Task: estimate the HSE06 result for AlN (+2.25% shear strain between [0001] and [1-100]).
Answer: calculated Eg (direct) 5.620 eV, E(ε) − E(0) 2.015 meV/atom and tangential stress 2.769 GPa
As measured, unstrained AlN (wurtzite, P63mc) has a band gap of 6.2 eV (300 K, direct).

Q: What does LDA+U give for H4FeO2Br2 (C2/m)?
A: The magnetization M is 0.44 Bohr magnetons per atom.

Q: What does PET-OMat-S (machine-learned potential) give for SnCdAs2 (P-4m2) (+2.4% biaxial strain in the (001) plane)?
A: The atomic volume is 30.0 Å³/atom.

Q: What does LDA give for InLiRbCsH6 (P3m1)?
A: The calculated Eg (direct) is 1.347 eV.

Task: estimate the HSE06 result for ZrAu2Cs2S3Se (P1).
Answer: calculated Eg (direct) 2.514 eV

Q: What does PBEsol give for NiFeRh4La2B2 (I4/mmm)?
A: The enthalpy of formation is -0.50 eV atom⁻¹.

Task: estimate the r²SCAN result for Sc3SeS (P2/m) (on the lattice of In3SeS).
Answer: density of states within about 0.2 eV of the Fermi energy 0.804 states/eV per atom

Q: What does HSE06 give for La2YGa (P4/mmm)?
A: The mean magnitude of the group velocity on the Fermi surface is 3.551 10⁵ m/s, the Hill-averaged shear modulus GH is 30.15 GPa, the modulus of elasticity (Hill average) is 72.76 GPa, the elastic modulus C11 is 77.30 GPa, the elastic modulus C12 is 12.56 GPa and the elastic modulus C13 is 29.14 GPa.

Q: What does MVS give for In4N3P (P-43m)?
A: The calculated VBM–CBM gap is 0.00 eV.

Task: estimate the PBEsol result for Nb3TaAs2P2 (Cm) (remark: without LO-TO splitting).
Answer: maximum zone-center phonon frequency (no LO-TO splitting) 397 cm^-1

Q: What does HSE12s give for SnSrN (P4/nmm)?
A: The elastic modulus C33 is 227.2 GPa, the elastic modulus C44 is 44.28 GPa, the Hill-averaged Poisson ratio is 0.255, the polycrystalline longitudinal sound velocity is 4.606 km s⁻¹, the polycrystalline shear wave velocity is 2.643 km s⁻¹ and the Debye temperature from elastic constants is 317.6 K.

Task: estimate the HSE06 result for La4GePTe2 (P2/m).
Answer: density of states within about 0.4 eV of the Fermi energy 0.278 states/eV per atom, Hill-averaged shear modulus GH 37.00 GPa, modulus of elasticity (Hill average) 92.61 GPa, Hill-averaged Poisson ratio 0.251, polycrystalline longitudinal sound velocity 4.300 km s⁻¹ and polycrystalline shear wave velocity 2.478 km s⁻¹